Calculated properties

CaSi2 in R-3m, No. 166, off-stoichiometric, +0.2 at.% Ca; r2SCAN + transition-state theory with r2SCAN vibrations (remark: this method missed its lab check on diffusion in compounds; a lower path may exist); prefactor of the net-transport (not tracer) diffusivity of Ca (in the basal plane): 7e-05 cm²/s; activation volume of the net-transport (not tracer) diffusivity of Ca (in the basal plane): -0.08 atomic volumes